DFT results

Crystal  Symmetry  Theory  Result  experimental value
AgRhPdZn  F-43m  r2SCAN  crystallographic density Dx 10.73 g/cc; nearest-neighbor distance averaged over all atoms 2.679 angstrom; a-axis lattice constant 6.187 angstrom; average of the 8 shortest interatomic distances from the Ag site 2.679 angstrom  -
InPt2Te3  P-3m1  PBEsol  crystallographic density Dx 10.43 g/cc; nearest-neighbor distance averaged over all atoms 2.778 angstrom; a-axis lattice constant 4.038 angstrom; unit cell dimension c 10.01 angstrom; average of the 6 shortest interatomic distances from the Pt site 2.752 angstrom  -
MgS  Pmmn  r2SCAN  crystallographic density Dx 1.929 g/cc; nearest-neighbor distance averaged over all atoms 2.435 angstrom; a-axis lattice constant 4.038 angstrom; cell parameter along the b axis 12.40 angstrom; unit cell dimension c 5.811 angstrom; average of the 4 shortest interatomic distances from the S site 2.447 angstrom  MgS (Fm-3m): density = 2.68 g/cm³ (pycnometry)
stannite Ag2ZnGeSe4  -  r2SCAN  crystallographic density Dx 5.596 g/cc; nearest-neighbor distance averaged over all atoms 2.465 angstrom; a-axis lattice constant 5.628 angstrom; unit cell dimension c 12.55 angstrom; average of the 4 shortest interatomic distances from the Se site 2.537 angstrom  -
BeMgCd2Te4  P-42m  r2SCAN  crystallographic density Dx 5.088 g/cc; nearest-neighbor distance averaged over all atoms 2.618 angstrom; a-axis lattice constant 6.323 angstrom; unit cell dimension c 6.274 angstrom; mean Cd–neighbor distance (4 nearest neighbors) 2.830 angstrom; mean Mg–neighbor distance (4 nearest neighbors) 2.791 angstrom  -
Mg2ScCu  I4/mmm  r2SCAN  crystallographic density Dx 3.340 g/cc; nearest-neighbor distance averaged over all atoms 2.838 angstrom; a-axis lattice constant 4.480 angstrom; unit cell dimension c 15.56 angstrom; average of the 4 shortest interatomic distances from the Sc site 2.716 angstrom  -
Ga4AlN2As3  R3m  r2SCAN  crystallographic density Dx 5.234 g/cc; nearest-neighbor distance averaged over all atoms 2.154 angstrom; a-axis lattice constant 3.666 angstrom; unit cell dimension c 45.69 angstrom; average of the 4 shortest interatomic distances from the N site 2.118 angstrom  -
Ba3Au2Cd2As4  P-3m1  r2SCAN  crystallographic density Dx 7.269 g/cc; nearest-neighbor distance averaged over all atoms 2.885 angstrom; a-axis lattice constant 4.563 angstrom; unit cell dimension c 16.85 angstrom; average of the 4 shortest interatomic distances from the Cd site 2.774 angstrom  -